Relaxed structures from a DFT study of these cases:
- an N vacancy with added 2 H near the interface of pseudomorphic Al0.25Ga0.75N on GaN(0001)
- an N vacancy near the interface of pseudomorphic Al0.25Ga0.75N on GaN(0001)

They can include metastable forms and reference structures, such as a clean host or a free molecule. Learned potentials proposed many of the starting structures, and made any amorphous part.

A periodic cell (Al20Ga140H2N159, charge +2, net moment 1 μB), relaxed in r2SCAN:
321
Lattice="12.7344 0 0 0 11.0283 0 0 0 25.7721" pbc="T T T"
N 0.006 1.838 0.712
N 3.191 1.834 0.668
N 6.376 1.836 0.709
N 9.559 1.835 0.668
N 1.597 4.591 0.714
N 4.785 4.591 0.711
N 7.967 4.592 0.71
N 11.152 4.592 0.714
N 0.007 7.349 0.67
N 6.375 7.35 0.666
N 3.189 7.351 0.711
N 9.558 7.352 0.713
N 1.599 10.104 0.712
N 4.78 10.103 0.71
N 7.968 10.105 0.712
N 11.148 10.106 0.714
Ga 1.604 0.917 1.33
Ga 4.782 0.916 1.328
Ga 7.974 0.918 1.333
Ga 11.146 0.919 1.335
Ga 0.009 3.673 1.346
Ga 3.193 3.666 1.331
Ga 6.38 3.672 1.339
Ga 9.561 3.667 1.334
Ga 1.595 6.433 1.334
Ga 4.789 6.435 1.329
Ga 7.963 6.433 1.333
Ga 11.156 6.433 1.336
Ga 0.008 9.181 1.336
Ga 3.192 9.186 1.345
Ga 6.377 9.181 1.333
Ga 9.56 9.187 1.346
N 1.6 0.91 3.287
N 4.789 0.908 3.284
N 7.974 0.914 3.289
N 11.152 0.914 3.293
N 0.011 3.67 3.301
N 3.197 3.666 3.291
N 6.385 3.668 3.29
N 9.565 3.668 3.292
N 1.599 6.428 3.294
N 4.787 6.433 3.285
N 7.968 6.429 3.29
N 11.155 6.429 3.295
N 0.009 9.181 3.295
N 3.192 9.183 3.298
N 6.379 9.182 3.29
N 9.562 9.185 3.3
Ga 0.009 1.831 3.927
Ga 3.194 1.821 3.912
Ga 6.378 1.83 3.921
Ga 9.56 1.833 3.932
Ga 1.603 4.59 3.922
Ga 4.794 4.594 3.908
Ga 7.972 4.591 3.925
Ga 11.151 4.591 3.929
Ga 0.008 7.347 3.934
Ga 3.192 7.346 3.927
Ga 6.377 7.347 3.929
Ga 9.559 7.347 3.929
Ga 1.599 10.102 3.929
Ga 4.785 10.1 3.926
Ga 7.967 10.104 3.928
Ga 11.151 10.105 3.931
N 0.016 1.831 5.886
N 3.203 1.805 5.861
N 6.384 1.826 5.876
N 9.567 1.831 5.886
N 1.616 4.582 5.887
N 4.812 4.594 5.858
N 7.982 4.589 5.879
N 11.162 4.589 5.888
N 0.015 7.343 5.893
N 3.194 7.341 5.887
N 6.381 7.343 5.883
N 9.565 7.346 5.885
N 1.604 10.099 5.886
N 4.788 10.09 5.881
N 7.972 10.101 5.882
N 11.156 10.105 5.888
Ga 3.236 3.646 6.447
Ga 1.607 0.908 6.516
Ga 4.799 0.898 6.51
Ga 7.976 0.91 6.52
Ga 11.158 0.913 6.526
Ga 0.015 3.667 6.509
Ga 6.395 3.664 6.508
Ga 9.568 3.668 6.52
Ga 1.606 6.425 6.512
Ga 4.791 6.425 6.515
Ga 7.974 6.426 6.52
Ga 11.153 6.428 6.524
Ga 0.012 9.185 6.523
Ga 3.196 9.179 6.525
Ga 6.384 9.179 6.52
Ga 9.564 9.185 6.523
N 3.276 3.619 8.38
N 1.603 0.913 8.476
N 4.804 0.888 8.463
N 7.979 0.911 8.473
N 11.165 0.924 8.484
N 0.033 3.681 8.496
N 6.402 3.661 8.463
N 9.575 3.672 8.473
N 1.6 6.398 8.5
N 4.779 6.423 8.474
N 7.968 6.427 8.474
N 11.149 6.431 8.48
N 0.011 9.182 8.477
N 3.186 9.169 8.487
N 6.381 9.176 8.473
N 9.563 9.19 8.479
Ga 1.695 4.531 8.939
Ga 0.019 1.84 9.123
Ga 3.217 1.803 9.081
Ga 6.386 1.823 9.107
Ga 9.563 1.836 9.114
Ga 4.817 4.582 9.082
Ga 7.98 4.592 9.108
Ga 11.151 4.601 9.116
Ga 3.187 7.331 9.123
Ga 6.375 7.342 9.112
Ga 12.733 7.348 9.116
Ga 9.553 7.353 9.117
Ga 1.597 10.103 9.118
Ga 4.789 10.085 9.11
Ga 7.966 10.104 9.115
Ga 11.152 10.112 9.114
H 2.186 4.214 10.556
N 3.215 1.783 11.038
N 4.816 4.595 11.042
N 6.373 1.826 11.063
N 9.549 1.85 11.066
N 0.024 1.906 11.086
N 7.953 4.606 11.062
N 11.077 4.623 11.068
N 3.13 7.3 11.086
N 6.346 7.345 11.063
N 9.53 7.367 11.071
N 12.678 7.414 11.065
N 1.581 10.123 11.074
N 4.773 10.076 11.065
N 7.949 10.111 11.068
N 11.134 10.149 11.069
H 0.895 5.017 11.627
Ga 1.6 0.932 11.721
Ga 4.802 0.878 11.711
Ga 7.964 0.915 11.715
Ga 11.135 0.945 11.722
Ga 3.327 3.582 11.668
Ga 6.393 3.664 11.7
Ga 9.509 3.679 11.722
Ga 4.765 6.425 11.719
Ga 7.943 6.44 11.714
Ga 11.109 6.46 11.726
Ga 3.172 9.188 11.707
Ga 6.369 9.176 11.716
Ga 9.543 9.206 11.705
Ga 12.708 9.241 11.725
Ga 12.566 3.688 11.806
Ga 1.492 6.587 11.819
N 3.148 3.658 13.6
N 6.351 3.679 13.641
N 3.175 9.197 13.647
N 9.542 9.2 13.648
N 1.612 0.945 13.67
N 4.736 0.943 13.662
N 7.983 0.943 13.67
N 11.103 0.949 13.674
N 9.533 3.65 13.676
N 12.698 3.674 13.706
N 1.546 6.491 13.733
N 4.793 6.457 13.669
N 7.916 6.457 13.67
N 11.162 6.462 13.68
N 6.358 9.159 13.671
N 12.72 9.171 13.678
Al 3.171 1.843 14.267
Ga 6.361 1.842 14.293
Al 9.539 1.847 14.287
Ga 12.723 1.828 14.32
Ga 1.568 4.612 14.294
Ga 4.763 4.605 14.282
Ga 7.94 4.604 14.299
Ga 11.104 4.616 14.329
Ga 3.189 7.372 14.32
Al 6.359 7.359 14.282
Ga 9.533 7.365 14.299
Al 12.702 7.38 14.317
Ga 1.584 10.116 14.3
Ga 4.769 10.115 14.295
Ga 7.949 10.116 14.296
Ga 11.126 10.122 14.302
N 9.542 1.846 16.175
N 3.175 1.853 16.155
N 6.359 1.88 16.242
N 1.553 4.585 16.24
N 4.79 4.581 16.231
N 7.915 4.584 16.247
N 6.356 7.358 16.171
N 9.538 7.396 16.249
N 12.717 7.365 16.195
N 1.616 10.1 16.249
N 4.735 10.1 16.245
N 7.98 10.098 16.246
N 12.726 1.877 16.261
N 11.157 4.589 16.266
N 3.179 7.397 16.26
N 11.101 10.101 16.251
Ga 4.76 0.932 16.85
Al 6.354 3.681 16.846
Ga 1.595 0.931 16.858
Ga 7.956 0.928 16.856
Ga 11.124 0.929 16.865
Ga 3.173 3.676 16.857
Ga 9.534 3.674 16.865
Al 12.724 3.683 16.854
Ga 1.576 6.446 16.859
Ga 4.775 6.441 16.858
Ga 7.941 6.444 16.857
Ga 11.132 6.449 16.872
Al 3.177 9.201 16.858
Ga 6.358 9.19 16.855
Al 9.54 9.198 16.854
Ga 12.725 9.199 16.867
N 6.358 3.682 18.735
N 12.728 3.683 18.742
N 3.177 9.197 18.744
N 9.544 9.196 18.742
N 1.621 0.945 18.81
N 4.735 0.945 18.804
N 7.984 0.944 18.809
N 11.102 0.944 18.815
N 3.176 3.644 18.807
N 9.541 3.643 18.815
N 1.552 6.457 18.811
N 4.802 6.455 18.809
N 7.919 6.458 18.81
N 11.167 6.459 18.82
N 6.36 9.157 18.808
N 12.728 9.161 18.816
Al 3.179 1.844 19.414
Al 9.543 1.843 19.416
Ga 6.36 1.851 19.412
Ga 12.729 1.851 19.415
Ga 1.579 4.598 19.417
Ga 4.774 4.596 19.416
Ga 7.944 4.598 19.415
Ga 11.141 4.597 19.418
Ga 3.178 7.364 19.414
Al 6.36 7.357 19.413
Ga 9.541 7.366 19.419
Al 12.728 7.359 19.417
Ga 1.593 10.113 19.419
Ga 4.764 10.113 19.413
Ga 7.957 10.112 19.414
Ga 11.129 10.112 19.419
N 3.182 1.842 21.302
N 9.548 1.841 21.305
N 6.364 7.355 21.302
N 12.732 7.356 21.305
N 6.364 1.879 21.37
N 12.733 1.879 21.373
N 1.557 4.579 21.373
N 4.805 4.579 21.372
N 7.923 4.579 21.372
N 11.173 4.579 21.374
N 3.181 7.393 21.372
N 9.547 7.394 21.375
N 1.622 10.095 21.374
N 4.74 10.094 21.371
N 7.989 10.094 21.372
N 11.107 10.094 21.375
Ga 1.596 0.926 21.973
Ga 4.767 0.926 21.971
Ga 7.963 0.925 21.971
Ga 11.134 0.926 21.973
Ga 3.182 3.672 21.973
Al 6.365 3.679 21.973
Ga 9.548 3.672 21.973
Al 12.732 3.679 21.974
Ga 1.584 6.44 21.973
Ga 4.779 6.44 21.972
Ga 7.95 6.44 21.973
Ga 11.147 6.44 21.973
Al 3.182 9.193 21.973
Ga 6.365 9.186 21.971
Al 9.548 9.194 21.975
Ga 12.732 9.186 21.974
N 1.627 0.94 23.932
N 4.741 0.939 23.93
N 7.995 0.94 23.93
N 11.109 0.94 23.932
N 3.184 3.637 23.932
N 9.552 3.637 23.931
N 0.001 3.677 23.87
N 6.368 3.677 23.868
N 1.557 6.454 23.932
N 4.81 6.454 23.931
N 7.925 6.454 23.931
N 11.178 6.454 23.933
N 0 9.151 23.933
N 3.184 9.191 23.868
N 6.368 9.151 23.93
N 9.551 9.191 23.87
Ga 0 1.843 24.528
Al 3.184 1.838 24.537
Ga 6.368 1.842 24.525
Al 9.551 1.839 24.537
Ga 1.589 4.594 24.528
Ga 4.779 4.594 24.527
Ga 7.957 4.594 24.526
Ga 11.146 4.594 24.529
Al 0 7.353 24.539
Ga 3.183 7.357 24.527
Al 6.368 7.353 24.536
Ga 9.551 7.357 24.528
Ga 1.595 10.107 24.527
Ga 4.772 10.107 24.526
Ga 7.962 10.108 24.527
Ga 11.139 10.108 24.529

A periodic cell (Al20Ga140H2N159, charge +1), relaxed in r2SCAN:
321
Lattice="12.7344 0 0 0 11.0283 0 0 0 25.7721" pbc="T T T"
N 0.005 1.838 0.712
N 3.19 1.834 0.667
N 6.376 1.836 0.709
N 9.558 1.836 0.666
N 1.597 4.592 0.713
N 4.785 4.592 0.711
N 7.967 4.593 0.71
N 11.151 4.593 0.712
N 0.005 7.35 0.668
N 3.188 7.351 0.71
N 6.375 7.35 0.664
N 9.558 7.353 0.712
N 1.598 10.104 0.711
N 4.78 10.103 0.709
N 7.968 10.105 0.711
N 11.147 10.106 0.713
Ga 1.601 0.917 1.327
Ga 4.779 0.916 1.325
Ga 7.973 0.918 1.33
Ga 11.143 0.919 1.333
Ga 0.006 3.674 1.343
Ga 3.191 3.667 1.328
Ga 6.378 3.673 1.336
Ga 9.56 3.667 1.331
Ga 1.592 6.434 1.331
Ga 4.788 6.436 1.326
Ga 7.962 6.435 1.33
Ga 11.153 6.434 1.334
Ga 0.005 9.181 1.334
Ga 3.189 9.187 1.34
Ga 6.375 9.182 1.329
Ga 9.558 9.188 1.346
N 1.598 0.91 3.284
N 4.789 0.908 3.28
N 7.976 0.913 3.286
N 11.15 0.914 3.29
N 0.011 3.672 3.297
N 3.198 3.666 3.288
N 6.387 3.67 3.287
N 9.566 3.668 3.288
N 1.598 6.429 3.289
N 4.788 6.436 3.283
N 7.97 6.431 3.286
N 11.153 6.43 3.292
N 0.007 9.181 3.292
N 3.191 9.184 3.292
N 6.38 9.183 3.286
N 9.562 9.186 3.3
Ga 0.008 1.832 3.915
Ga 3.196 1.82 3.901
Ga 6.383 1.829 3.906
Ga 9.563 1.833 3.925
Ga 1.605 4.59 3.912
Ga 4.797 4.595 3.897
Ga 7.978 4.593 3.913
Ga 11.154 4.592 3.921
Ga 0.008 7.346 3.927
Ga 3.192 7.347 3.915
Ga 6.382 7.349 3.918
Ga 9.561 7.348 3.924
Ga 1.599 10.1 3.917
Ga 4.787 10.097 3.913
Ga 7.97 10.105 3.921
Ga 11.153 10.106 3.925
N 0.01 1.835 5.876
N 3.2 1.802 5.855
N 6.388 1.825 5.863
N 9.567 1.833 5.884
N 1.618 4.582 5.877
N 4.814 4.598 5.852
N 7.988 4.593 5.87
N 11.161 4.592 5.883
N 0.011 7.343 5.887
N 3.189 7.344 5.876
N 6.386 7.347 5.875
N 9.564 7.349 5.884
N 1.601 10.094 5.877
N 4.787 10.085 5.872
N 7.971 10.103 5.881
N 11.155 10.107 5.886
Ga 3.233 3.648 6.428
Ga 1.594 0.903 6.487
Ga 4.804 0.894 6.479
Ga 7.977 0.911 6.51
Ga 11.156 0.916 6.518
Ga 0.017 3.671 6.499
Ga 6.403 3.663 6.478
Ga 9.57 3.671 6.511
Ga 1.603 6.422 6.502
Ga 4.789 6.438 6.486
Ga 7.973 6.427 6.511
Ga 11.151 6.429 6.516
Ga 0.008 9.183 6.514
Ga 3.192 9.18 6.513
Ga 6.383 9.181 6.51
Ga 9.562 9.187 6.516
N 1.583 0.9 8.448
N 4.824 0.87 8.436
N 3.302 3.605 8.367
N 6.429 3.655 8.437
N 4.781 6.449 8.447
N 7.979 0.913 8.469
N 11.163 0.926 8.481
N 0.026 3.684 8.476
N 9.577 3.674 8.471
N 1.593 6.406 8.479
N 7.966 6.428 8.472
N 11.145 6.433 8.478
N 0.004 9.182 8.474
N 3.184 9.172 8.483
N 6.383 9.178 8.47
N 9.56 9.191 8.477
Ga 3.219 1.738 8.995
Ga 1.67 4.548 9.011
Ga 4.874 4.614 8.996
Ga 6.387 1.824 9.094
Ga 9.562 1.838 9.106
Ga 0.016 1.851 9.111
Ga 7.99 4.594 9.105
Ga 11.154 4.6 9.105
Ga 3.176 7.33 9.11
Ga 12.732 7.348 9.105
Ga 6.378 7.351 9.105
Ga 9.552 7.355 9.11
Ga 1.589 10.098 9.109
Ga 4.791 10.079 9.106
Ga 7.966 10.108 9.108
Ga 11.149 10.114 9.107
Ga 3.037 3.751 10.829
N 3.193 1.823 10.986
N 4.775 4.598 10.991
N 6.361 1.835 11.053
N 0.011 1.908 11.082
N 9.54 1.852 11.064
N 7.926 4.604 11.063
N 11.077 4.622 11.066
N 3.122 7.316 11.082
N 6.331 7.351 11.062
N 9.524 7.366 11.069
N 12.68 7.413 11.061
N 1.577 10.138 11.072
N 4.761 10.108 11.066
N 7.941 10.116 11.066
N 11.128 10.149 11.067
Ga 4.767 0.934 11.696
Ga 7.95 0.923 11.706
Ga 11.128 0.948 11.715
Ga 1.603 0.96 11.704
Ga 6.331 3.67 11.685
Ga 9.496 3.683 11.712
H 0.9 5.015 11.672
Ga 4.744 6.414 11.7
Ga 7.93 6.442 11.706
Ga 11.108 6.46 11.718
Ga 3.167 9.201 11.699
Ga 6.353 9.189 11.708
Ga 9.536 9.208 11.698
Ga 12.707 9.245 11.716
Ga 12.577 3.694 11.8
Ga 1.494 6.579 11.815
H 3.222 3.675 12.846
N 6.34 3.687 13.636
N 3.172 9.199 13.645
N 9.538 9.203 13.645
N 7.975 0.95 13.666
N 1.616 0.952 13.667
N 4.725 0.951 13.66
N 11.101 0.953 13.672
N 9.529 3.652 13.671
N 12.7 3.675 13.712
N 1.546 6.494 13.74
N 4.79 6.455 13.664
N 7.912 6.46 13.666
N 11.161 6.464 13.678
N 6.354 9.164 13.666
N 12.717 9.174 13.674
N 3.157 3.662 13.86
Al 3.171 1.802 14.326
Ga 6.353 1.848 14.29
Al 9.535 1.849 14.281
Ga 12.723 1.829 14.322
Ga 4.806 4.633 14.344
Ga 7.938 4.605 14.29
Ga 11.098 4.617 14.325
Ga 3.19 7.375 14.321
Al 6.356 7.365 14.274
Ga 9.53 7.367 14.293
Al 12.699 7.386 14.315
Ga 1.58 10.117 14.294
Ga 4.767 10.119 14.288
Ga 7.945 10.121 14.29
Ga 11.122 10.125 14.297
Ga 1.524 4.641 14.354
N 3.173 1.84 16.199
N 9.54 1.848 16.171
N 6.355 1.884 16.244
N 7.912 4.585 16.243
N 6.354 7.36 16.166
N 9.536 7.397 16.245
N 12.716 7.367 16.194
N 1.613 10.101 16.247
N 4.734 10.102 16.242
N 7.978 10.101 16.242
N 11.098 10.103 16.248
N 12.726 1.878 16.265
N 1.542 4.592 16.282
N 4.8 4.59 16.276
N 11.155 4.589 16.265
N 3.178 7.399 16.264
Ga 1.585 0.925 16.878
Ga 4.766 0.927 16.868
Ga 7.954 0.93 16.855
Ga 11.12 0.93 16.865
Ga 3.173 3.677 16.877
Al 6.361 3.681 16.865
Ga 9.532 3.676 16.864
Al 12.715 3.682 16.872
Ga 7.939 6.445 16.855
Ga 1.573 6.458 16.877
Ga 4.777 6.453 16.877
Ga 11.129 6.45 16.872
Al 3.176 9.204 16.859
Ga 6.357 9.191 16.853
Al 9.537 9.2 16.851
Ga 12.721 9.2 16.867
N 6.361 3.68 18.748
N 3.176 9.199 18.744
N 9.543 9.197 18.739
N 1.617 0.943 18.822
N 4.738 0.944 18.816
N 7.985 0.944 18.807
N 11.101 0.944 18.814
N 3.176 3.645 18.821
N 9.541 3.644 18.813
N 12.724 3.681 18.753
N 1.552 6.462 18.822
N 4.802 6.46 18.821
N 7.918 6.458 18.808
N 11.166 6.46 18.819
N 6.36 9.158 18.806
N 12.727 9.162 18.815
Al 3.179 1.843 19.424
Ga 6.363 1.849 19.424
Al 9.542 1.844 19.419
Ga 12.725 1.849 19.427
Ga 1.577 4.599 19.426
Ga 4.777 4.598 19.425
Ga 7.946 4.599 19.423
Ga 11.138 4.598 19.425
Ga 3.178 7.369 19.426
Al 6.363 7.36 19.42
Ga 9.541 7.367 19.421
Al 12.726 7.361 19.423
Ga 1.591 10.111 19.427
Ga 4.765 10.111 19.422
Ga 7.958 10.112 19.416
Ga 11.127 10.112 19.422
N 3.182 1.841 21.307
N 9.548 1.842 21.303
N 6.366 7.356 21.304
N 12.731 7.357 21.307
N 6.365 1.879 21.375
N 12.731 1.879 21.378
N 1.556 4.58 21.377
N 4.806 4.58 21.376
N 7.924 4.581 21.374
N 11.172 4.58 21.376
N 3.181 7.394 21.377
N 9.547 7.394 21.373
N 1.622 10.093 21.378
N 4.74 10.093 21.374
N 7.989 10.094 21.37
N 11.106 10.094 21.374
Ga 1.596 0.926 21.981
Ga 4.767 0.925 21.979
Ga 7.964 0.925 21.978
Ga 11.132 0.926 21.98
Ga 3.181 3.672 21.98
Al 6.366 3.679 21.98
Ga 9.548 3.671 21.979
Al 12.731 3.68 21.981
Ga 1.582 6.441 21.98
Ga 4.781 6.441 21.979
Ga 7.951 6.441 21.979
Ga 11.146 6.441 21.979
Al 3.182 9.194 21.981
Ga 6.366 9.186 21.978
Al 9.548 9.194 21.978
Ga 12.731 9.186 21.981
N 1.628 0.94 23.933
N 4.743 0.939 23.932
N 7.997 0.939 23.931
N 11.109 0.939 23.932
N 3.185 3.636 23.933
N 9.553 3.636 23.932
N 0.001 3.677 23.87
N 6.37 3.677 23.869
N 1.558 6.454 23.933
N 4.812 6.454 23.932
N 7.927 6.454 23.932
N 11.179 6.454 23.932
N 0.001 9.15 23.933
N 3.185 9.191 23.87
N 6.37 9.151 23.93
N 9.553 9.191 23.868
Ga 0.001 1.843 24.532
Al 3.186 1.838 24.541
Ga 6.371 1.842 24.53
Al 9.554 1.838 24.541
Ga 1.59 4.593 24.533
Ga 4.782 4.594 24.531
Ga 7.959 4.594 24.531
Ga 11.148 4.594 24.533
Al 0.001 7.353 24.542
Ga 3.185 7.357 24.531
Al 6.371 7.353 24.54
Ga 9.553 7.358 24.533
Ga 1.597 10.107 24.532
Ga 4.774 10.106 24.53
Ga 7.966 10.107 24.532
Ga 11.14 10.107 24.534

A periodic cell (Al20Ga140H2N159, net moment 1 μB), relaxed in r2SCAN:
321
Lattice="12.7344 0 0 0 11.0283 0 0 0 25.7721" pbc="T T T"
N 3.184 1.843 0.664
N 6.366 1.845 0.712
N 9.548 1.842 0.665
N 12.733 1.844 0.71
N 1.589 4.598 0.71
N 4.776 4.598 0.709
N 7.955 4.599 0.711
N 11.142 4.598 0.709
N -0.001 7.357 0.663
N 3.184 7.359 0.71
N 6.367 7.357 0.665
N 9.548 7.359 0.708
N 1.593 10.114 0.706
N 4.775 10.115 0.71
N 7.96 10.113 0.712
N 11.138 10.113 0.708
Ga 1.597 0.927 1.332
Ga 4.769 0.928 1.336
Ga 7.962 0.926 1.337
Ga 11.134 0.926 1.333
Ga 3.183 3.675 1.333
Ga 6.366 3.681 1.349
Ga 9.547 3.674 1.333
Ga 12.732 3.68 1.344
Ga 1.586 6.442 1.331
Ga 4.782 6.44 1.331
Ga 7.953 6.441 1.335
Ga 11.144 6.441 1.328
Ga -0.001 9.192 1.329
Ga 3.183 9.198 1.341
Ga 6.366 9.189 1.336
Ga 9.549 9.194 1.347
N 1.594 0.929 3.287
N 4.771 0.931 3.292
N 7.957 0.927 3.292
N 11.135 0.926 3.287
N 3.181 3.682 3.289
N 6.363 3.683 3.3
N 9.544 3.68 3.288
N 12.729 3.682 3.295
N 1.588 6.445 3.286
N 4.78 6.439 3.285
N 7.955 6.44 3.291
N 11.138 6.441 3.28
N 3.183 9.205 3.291
N 6.365 9.196 3.291
N 9.547 9.196 3.298
N 12.732 9.202 3.281
Ga 3.181 1.848 3.933
Ga 6.365 1.845 3.932
Ga 9.546 1.845 3.931
Ga 12.731 1.839 3.919
Ga 1.589 4.604 3.918
Ga 4.771 4.603 3.928
Ga 7.956 4.602 3.93
Ga 11.133 4.605 3.918
Ga 3.19 7.365 3.909
Ga 6.367 7.36 3.931
Ga 9.548 7.357 3.928
Ga 12.725 7.366 3.912
Ga 1.589 10.119 3.924
Ga 4.776 10.121 3.927
Ga 7.956 10.117 3.93
Ga 11.14 10.117 3.925
N 6.364 1.848 5.887
N 9.545 1.847 5.885
N 12.729 1.835 5.872
N 3.179 1.855 5.89
N 1.582 4.611 5.875
N 4.767 4.604 5.887
N 7.952 4.603 5.887
N 11.128 4.607 5.871
N 3.2 7.375 5.856
N 6.368 7.362 5.885
N 9.549 7.357 5.884
N 12.717 7.374 5.857
N 1.589 10.121 5.879
N 4.778 10.127 5.882
N 7.957 10.117 5.885
N 11.137 10.117 5.88
Ga 1.589 0.929 6.522
Ga 4.771 0.934 6.527
Ga 7.954 0.926 6.524
Ga 11.135 0.923 6.516
Ga 3.172 3.693 6.521
Ga 6.36 3.685 6.526
Ga 9.544 3.684 6.522
Ga 12.715 3.676 6.482
Ga 4.775 6.444 6.516
Ga 7.958 6.441 6.523
Ga 11.143 6.442 6.518
Ga 1.591 6.477 6.453
Ga 3.186 9.208 6.511
Ga 6.365 9.2 6.522
Ga 9.548 9.195 6.521
Ga 12.731 9.203 6.517
N 12.703 3.662 8.435
N 1.599 6.517 8.374
N 1.592 0.933 8.478
N 4.765 0.945 8.482
N 7.952 0.923 8.479
N 11.13 0.917 8.469
N 3.145 3.712 8.499
N 6.353 3.686 8.484
N 9.544 3.681 8.48
N 4.778 6.442 8.47
N 7.961 6.437 8.478
N 11.154 6.435 8.477
N 3.19 9.219 8.465
N 6.365 9.199 8.477
N 9.548 9.187 8.477
N 12.733 9.207 8.473
Ga 1.525 4.676 8.966
Ga 6.364 1.846 9.12
Ga 9.546 1.839 9.113
Ga 12.724 1.828 9.105
Ga 3.172 1.864 9.134
Ga 4.758 4.609 9.123
Ga 7.953 4.6 9.115
Ga 11.142 4.595 9.112
Ga 9.558 7.348 9.116
Ga 0.014 7.368 9.108
Ga 3.191 7.379 9.085
Ga 6.369 7.359 9.114
Ga 1.593 10.121 9.113
Ga 4.779 10.13 9.114
Ga 7.959 10.111 9.116
Ga 11.139 10.109 9.113
H 1.387 5.207 10.51
N 3.241 7.407 11.039
N 12.691 1.729 11.056
N 3.203 1.841 11.085
N 6.377 1.837 11.076
N 9.549 1.827 11.068
N 4.776 4.593 11.078
N 7.973 4.59 11.072
N 11.178 4.571 11.075
N 6.384 7.345 11.068
N 9.573 7.321 11.072
N 0.038 7.353 11.069
N 1.601 10.112 11.07
N 4.8 10.125 11.07
N 7.966 10.1 11.073
N 11.137 10.069 11.068
H 1.552 3.734 11.567
Ga 1.602 0.918 11.713
Ga 4.789 0.922 11.72
Ga 7.961 0.91 11.714
Ga 11.108 0.86 11.716
Ga 12.666 3.524 11.739
Ga 6.38 3.673 11.706
Ga 9.556 3.663 11.714
Ga 4.783 6.435 11.711
Ga 7.971 6.425 11.713
Ga 11.186 6.422 11.711
Ga 1.689 6.46 11.7
Ga 0.013 9.184 11.711
Ga 3.205 9.219 11.698
Ga 6.375 9.182 11.71
Ga 9.551 9.16 11.7
Ga 3.221 3.672 11.824
N 3.191 9.185 13.648
N 9.553 9.177 13.649
N 1.629 0.932 13.678
N 4.754 0.925 13.681
N 7.993 0.929 13.674
N 11.109 0.92 13.677
N 9.556 3.631 13.673
N 6.376 3.67 13.653
N 12.717 3.656 13.677
N 1.566 6.445 13.676
N 4.815 6.446 13.675
N 7.935 6.442 13.673
N 11.182 6.441 13.672
N 0.005 9.149 13.672
N 6.374 9.146 13.671
N 3.221 3.616 13.764
Ga 0.001 1.813 14.308
Al 3.195 1.811 14.308
Ga 6.373 1.832 14.296
Al 9.554 1.828 14.28
Ga 1.599 4.581 14.285
Ga 4.8 4.597 14.32
Ga 7.966 4.587 14.293
Ga 11.139 4.591 14.303
Al 0.004 7.346 14.275
Ga 3.194 7.346 14.293
Al 6.376 7.346 14.277
Ga 9.558 7.342 14.289
Ga 1.598 10.1 14.29
Ga 4.785 10.099 14.293
Ga 7.965 10.101 14.29
Ga 11.144 10.094 14.293
N 3.188 1.819 16.195
N 9.555 1.832 16.174
N 1.562 4.569 16.247
N 7.934 4.57 16.249
N 0.003 7.345 16.171
N 6.374 7.346 16.172
N 3.19 7.381 16.248
N 9.556 7.38 16.246
N 1.627 10.082 16.248
N 4.751 10.082 16.25
N 7.995 10.085 16.247
N 11.115 10.082 16.249
N 0.003 1.861 16.258
N 6.372 1.868 16.252
N 4.819 4.576 16.268
N 11.174 4.572 16.255
Al 0.003 3.669 16.848
Ga 3.188 3.661 16.849
Ga 1.589 6.428 16.849
Al 3.188 9.183 16.849
Al 9.554 9.182 16.847
Ga 1.6 0.909 16.863
Ga 4.778 0.911 16.861
Ga 7.97 0.916 16.853
Ga 11.137 0.913 16.856
Al 6.375 3.669 16.857
Ga 9.554 3.662 16.856
Ga 4.789 6.435 16.859
Ga 7.958 6.43 16.852
Ga 11.153 6.432 16.854
Ga 0.004 9.174 16.852
Ga 6.373 9.176 16.852
N 0.003 3.671 18.74
N 6.373 3.671 18.745
N 3.187 9.186 18.74
N 9.553 9.185 18.738
N 1.626 0.932 18.816
N 4.748 0.932 18.815
N 7.996 0.933 18.809
N 11.111 0.932 18.811
N 3.187 3.634 18.808
N 9.553 3.633 18.811
N 1.562 6.448 18.806
N 7.929 6.448 18.808
N 11.179 6.448 18.81
N 4.812 6.45 18.813
N 0.003 9.147 18.808
N 6.371 9.147 18.809
Ga 0.002 1.84 19.414
Al 3.187 1.834 19.412
Ga 6.372 1.839 19.417
Al 9.553 1.833 19.413
Ga 1.589 4.587 19.411
Ga 4.784 4.588 19.413
Ga 7.957 4.588 19.416
Ga 11.152 4.588 19.413
Al 0.004 7.348 19.411
Al 6.372 7.349 19.414
Ga 3.186 7.355 19.413
Ga 9.554 7.354 19.413
Ga 1.6 10.1 19.416
Ga 4.773 10.1 19.415
Ga 7.968 10.102 19.413
Ga 11.139 10.1 19.413
N 3.186 1.837 21.3
N 9.552 1.836 21.301
N 0.002 7.35 21.299
N 6.37 7.351 21.301
N 0.001 1.875 21.371
N 6.37 1.874 21.372
N 1.56 4.574 21.369
N 4.81 4.575 21.37
N 7.928 4.575 21.372
N 11.177 4.575 21.37
N 3.185 7.389 21.37
N 9.553 7.389 21.37
N 1.627 10.088 21.372
N 4.745 10.088 21.371
N 7.994 10.089 21.37
N 11.111 10.088 21.369
Ga 1.6 0.922 21.972
Ga 4.771 0.921 21.974
Ga 7.967 0.921 21.975
Ga 11.137 0.921 21.973
Al 0.002 3.675 21.974
Ga 3.185 3.668 21.973
Al 6.369 3.675 21.974
Ga 9.552 3.667 21.974
Ga 1.587 6.435 21.973
Ga 4.784 6.436 21.973
Ga 7.954 6.436 21.974
Ga 11.151 6.436 21.972
Ga 0.001 9.181 21.973
Al 3.185 9.189 21.975
Ga 6.369 9.181 21.974
Al 9.552 9.189 21.974
N 1.627 0.941 23.928
N 4.741 0.941 23.929
N 7.994 0.94 23.93
N 11.107 0.941 23.928
N 3.184 3.638 23.928
N 9.55 3.637 23.929
N 0 3.678 23.865
N 6.367 3.677 23.866
N 1.558 6.455 23.928
N 4.811 6.455 23.929
N 7.924 6.454 23.929
N 11.177 6.455 23.928
N 0 9.152 23.928
N 3.185 9.192 23.866
N 6.368 9.152 23.929
N 9.55 9.192 23.865
Ga 0 1.844 24.53
Al 3.184 1.84 24.539
Ga 6.367 1.844 24.532
Al 9.55 1.84 24.54
Ga 1.588 4.594 24.53
Ga 4.78 4.594 24.53
Ga 7.955 4.595 24.531
Ga 11.146 4.594 24.529
Al 0 7.354 24.538
Ga 3.185 7.358 24.53
Al 6.368 7.354 24.539
Ga 9.55 7.359 24.529
Ga 1.596 10.11 24.528
Ga 4.773 10.11 24.531
Ga 7.963 10.109 24.532
Ga 11.138 10.109 24.529
